Computed values

r2SCAN on HSE06 geometries predicts that the complex formed by a nitrogen-on-oxygen substitution and a zinc-on-aluminum substitution (NO–ZnAl) in α-aluminum oxide (charge 0, spin 1, about C1 symmetry, nucleus: Al with 5 O at 1.84 to 1.96 Å and 1 N at 1.94 Å, 1.94 Å from the atom with the most spin) (remark: the isotropic part lacks core polarization) has a ²⁷Al isotropic hyperfine coupling constant of -15.0 MHz and an axial part b of the aluminum-27 hyperfine interaction (A∥ = A_iso + 2b) of 2.03 MHz. hybrid DFT (HSE06) predicts that a silver-on-zinc substitution (AgZn) in wurtzite zinc oxide [P6₃mc] (minimum-energy configuration at every charge state) (remark: a doubtful electronic state; it may have changed its form; not checked against measurements) has a (0/-1) charge transition level above the VBM at -2% biaxial strain in the (001) plane of 1.174 eV and a thermodynamic transition level (0/-1) relative to the valence band maximum, uniaxial stress along [100] giving +1% strain, energetically preferred orientation of 1.181 eV. RPBE//rev-vdW-DF2 gives the reaction AlH3(N(CH3)3)* → AlH3* + N(CH3)3* on Ir(111) precovered with 3.1 acac per nm² (1.61 nm² cell, acac: acetylacetonate) (remark: the layer has a lower arrangement that the search missed; the barrier may be far too high, as the path may not begin at the reactant's lowest pose; the layer rearranges into a higher form than its reference, and a lower one may exist; the search may have missed a lower arrangement of the layer; any barrier to entering the layer is left out; only an estimate, as no saddle converged) an E_a,app (from the gas-phase reactant) of -0.72 eV. r2SCAN+rVV10 gives a 5-atom Sb cluster on W(110), with half a layer of O in threefold hollows (2×1) (lowest heaped or upright form) a minimum intra-cluster Sb-Sb bond length of 2.76 Å, a shortest distance to a surface O atom of 2.19 Å, a Bader charge transfer from the cluster to the support (positive when the cluster loses electrons) of 0.42 e, a net spin magnetization of the cluster by Hirshfeld partitioning of 0.0 Bohr magnetons and an adhesion energy relative to the free cluster frozen in its supported geometry (positive = bound) of 6.49 eV. HISS gives OH-containing Si_3≡Si dangling-bond site near the Al₂O₃/Si(001) interface (d = 0.6 Å into Si, interface 2: lower Si(001)/Al₂O₃) (remark: one site in one model; the site was built around H, so may be tight; a lower structure may be missing; its depth differs with its charge; not checked against measurements) a passivation energy relative to molecular O₂ and H₂, E_F at Si mid-gap, negative when exothermic of -4.66 eV and an E(products) − E(reactants) for passivation by H₂O yielding 1/2 H₂, with ε_F at silicon midgap of -1.90 eV. r2SCAN+rVV10 predicts that a zero-bias MIM junction of FE Hf₀.₅Zr₀.₅O₂(001) (Pca2_1) with Mo(110) on both sides (8 cation planes thick, ordered alloy, bcc Mo strained to fit the film, abrupt single-domain model, polarization counted from cubic fluorite, with V in place of all the outermost cations and 1/2 O added for each outermost cation at its top interface, polarized toward the top interface) (remark: not checked against measurements; sensitive to spin) has an out-of-plane electric field E_z inside the film (negative if antiparallel to P) of 3.6 MV/cm. r2SCAN+rVV10 predicts that a C atom (bonded to H and 2 C, and to La of the surface; one of 2 alike) of intact adsorbed aniline on bare hexagonal La2O3(0001) (coverage 0.83 per nm²) has a C–H bond length of 1.09 Å, an internuclear distance of the carbon-carbon bond of 1.39 Å, a carbon–lanthanum bond distance to the surface of 3.16 Å and a Δz above the uppermost heavy atom of the adsorbate-free surface of 2.4 Å. rev-vdW-DF2 predicts that the reaction Mo(CH2CHCH2)Cp(CO)2* → MoCp(CO)2* + CH2CHCH2* on Mo(321) precovered with 1.8 CH2CHCH2 per nm² (cell cross-section 1.67 nm^2) (remark: the barrier may be far too high, as the path may not begin at the reactant's lowest pose; the layer rearranges into a higher form than its reference, and a lower one may exist; the search may have missed a lower arrangement of the layer; the saddle is mainly another motion than the bond's breaking) has a transition-state Mo–C bond length for the bond being broken of 2.49 Å, a ν_imag of the transition state (magnitude, slab frozen) of 95 cm⁻¹, a net atomic Bader charges summed over the adsorbate in the transition state of -2.58 e and a ZPE correction to the forward barrier of 0.12 eV. LAK on r2SCAN geometries predicts that an O atom (bonded to 1 Ga and 3 Zn; 3.79 Å from the defect) at an O vacancy (charge 0; the missing O was bonded to 2 Ga and 1 Zn; nearest metals Ga at 1.4 Å, Zn at 1.8 Å, Ga at 2.0 Å, Zn at 3.1 Å and Zn at 3.2 Å) in amorphous Ga-Zn-O with Ga:Zn = 1:1 (remark: such values missed their lab check; a learned potential made the glass) has a nuclear quadrupole coupling constant C_Q of ¹⁷O of 1.81 MHz. transition-state theory with Eckart tunneling on PW6B95-D3(BJ)//ωB97X-D3(BJ) gives the gas-phase ligand exchange Rh(EtCp)(CO)2 + AlH3 → RhH(CO)2 + AlH2(EtCp) (remark: not checked against measurements) a log10 of the bimolecular rate constant in cm³/(molecule·s) at 100 °C (high-pressure limit) of -18.1, a log10 of the bimolecular rate constant in cm³/(molecule·s) at 200 °C (high-pressure limit) of -15.9, a log10 of the bimolecular rate constant in cm³/(molecule·s) at 300 °C (high-pressure limit) of -15.2 and a log10 of the bimolecular rate constant in cm³/(molecule·s) at 400 °C (high-pressure limit) of -14.9. rev-vdW-DF2 gives dissociation of adsorbed Al(N(CH₃)₂)2(EtCp) into Al(N(CH₃)₂)(EtCp) and N(CH₃)₂, both adsorbed, on Al/Ru-terminated RuAl(110) (remark: this method missed its lab check; an adsorbate's ring lies on the surface, and has nearly left its metal) an energy barrier for the surface reaction from the adsorbed initial state of 1.24 eV. ωB97M-V/SMD//B3LYP-D4 gives the oxidation by H₂O₂(aq) combined with F⁻ of the silicon-germanium bond in the Si(OH)₃-GeH₃ cluster used to model SiGe (3 more explicit waters, c(etchant) = 1 mol/L, etchant preassembled, oxidation in multiple steps) (remark: this method missed its lab check; the change with temperature is unreliable; ωB97M-V's barriers for Ge and SiGe are far above those from measured etch rates) an activation free energy at 80 °C (largest rise from the reactants or any earlier minimum) of 54.5 kJ mol⁻¹ and a log10 of the Eyring rate constant per bond (s⁻¹) at 80 °C and 1 M preassociated etchant of 4.8.